First-principles data

Within hybrid DFT (HSE06), Nb on Hf's site next to interstitial H in monoclinic HfO2 in P21/c (charge +1, spin 1/2, about C1 symmetry, nucleus: Hf with 7 O at 2.04 to 2.24 Å, 3.38 Å from the atom with the most spin) (remark: hardly checked against measurements for such a metal; the isotropic part lacks core polarization) is found to have a ¹⁷⁷Hf principal hyperfine coupling constant (smallest in magnitude) of 17.5 MHz, a ¹⁷⁷Hf principal hyperfine coupling constant (middle by magnitude) of 18.5 MHz and a ¹⁷⁷Hf principal hyperfine coupling constant (largest in magnitude) of 19.1 MHz.